Crystal, System, Functional, Remark, E(σ_max) for electron-impact ionization [eV]
gaseous SO3, name: sulfur trioxide, binary-encounter-Bethe (BEB) theory on G0W0 levels//ωB97X-D3(BJ), not checked against measurements, 100
gaseous SO2, name: sulfur dioxide, binary-encounter-Bethe (BEB) theory on G0W0 levels//ωB97X-D3(BJ), not checked against measurements, 93
gaseous B(OEt), name: ethoxoboron, binary-encounter-Bethe (BEB) theory on G0W0 levels//ωB97X-D3(BJ), not checked against measurements, 77
gaseous B(SiH3), name: (silyl)boron, binary-encounter-Bethe (BEB) theory on G0W0 levels//ωB97X-D3(BJ), not checked against measurements; a structure keeps a stray imaginary mode, 56
gaseous AlMePh, name: methyl(phenyl)aluminium, binary-encounter-Bethe (BEB) theory on G0W0 levels//ωB97X-D3(BJ), not checked against measurements, 66
gaseous CH2FBr, name: bromofluoromethane, binary-encounter-Bethe (BEB) theory on G0W0 levels//ωB97X-D3(BJ), not checked against measurements, 78
gaseous GeMe3(OMe), name: methoxytrimethylgermane, binary-encounter-Bethe (BEB) theory on G0W0 levels//ωB97X-D3(BJ), not checked against measurements, 73
gaseous PMe2(OiPr), name: isopropoxydimethylphosphine, binary-encounter-Bethe (BEB) theory on Hartree-Fock orbitals with an ωB97M-V threshold, not checked against measurements, 76